Computed values

Formula & Space group & Theory & Average DOS within approximately ±0.2 eV of the Fermi level [states/eV per atom] \\
\hline
LaScP$_{2}$ & No. 166 & PBEsol & 0.147 \\